Computed values

[r2SCAN meta-GGA] Ti3GaCN (P-3m1): mean imaginary part of the interband dielectric function from 800 to 2500 nm = 37